BaCaPd4As4 (I4/mmm) by LDA (remark: doubtful: it includes the strain energy of another functional's geometry) -> ΔE_mix vs. P4/mmm BaPd₂As₂ and P4/mmm CaPd₂As₂ 19.44 meV per atom